Al4V4Nb3Ta (space group Pmm2) (-0.5% isotropic strain within the (001) plane) was studied in DFT-PBEsol, where its mean density of states in a window of roughly ±0.4 eV centred on E_F equals 0.862 states/eV per atom, its strain energy per atom equals 0.659 meV/atom and its average in-plane stress (tensile positive) equals -1.504 GPa.